DFT results

## one adsorbed Cu atom at an A-type step (square microfacet) of Cu(111) with an alternating Cu–Sn step edge
transition-state theory on r2SCAN+rVV10 results
remark: this method missed its lab check on barriers; the adatom is metastable, as it's lower once it enters or rearranges the surface; the added element's arrangement is assumed; the prefactor is assumed, and may be tenfold off; only a scale, as the barrier is under 3 kT
step-edge exchange rate per path for adatom descent at 400 °C: 1.9e+11 s⁻¹